DFT results

* orthorhombic Mg2CdO3 (magnesium cadmium oxide) (Immm, no. 71): SevenNet-0 (machine-learned potential) V/N 11.1 Å³/atom
* Pb4SeS2Te (Pmmm): HSE06 density 7.748 g/cm^3, average nearest-neighbor distance 3.053 Å, a 4.356 Å, lattice parameter b 6.205 Å, unit-cell edge length c 8.718 Å, mean bond length between the Pb site and its 6 nearest neighbours 3.089 Å